hydroxylated monoclinic HfO2(-111), with 2.3 terminal OH and 2.3 bridging OH per nm², surface O atom (bonded to Hf, and to Zr of the adsorbate; 0.1 Å above the adsorbate-free surface's top heavy atom) beside the adsorbed product of the step O-H* + O-Zr(OH)3* → (O)2Zr(OH)2* + H2O (earlier: ZrCl4 binds at O-H and loses Cl as HCl, then H2O replaces the grafted group's Cl with OH, releasing HCl (three times)), coverage 0.76 per nm²; r2SCAN+rVV10 (remark: the product may have lower forms); internuclear distance of the oxygen-hafnium bond: 2.05 angstrom; O–Zr bond length to the adsorbate: 1.89 angstrom